DFT results

| Compound | Symmetry | Method | Calculated VBM–CBM gap [eV] |
|---|---|---|---|
| chalcopyrite ZnGeSb2 | I-42d | revPBE0 | 1.0 |